Cs2NiAs2 (C2/m) | r²SCAN | net moment 0.0 μB per atom
KGeBr3 (Cmcm) | r2SCAN+rVV10 | shear modulus 13 GPa | Young's modulus 33 GPa
Cu2ZrF10 (P-6m2) | r2SCAN, by a search for non-collinear orders | net moment with spins free to turn 0.00 μB per formula unit
Cu3BeI5 (P1) | HSE06 | calculated band gap 3.6 eV